formula; space group; case; theory; highest power factor over relaxation time (900 K) [×10¹⁰ W/(m K² s)]
CaSn4Se5; Immm; electrons; HSE06+SOC; 46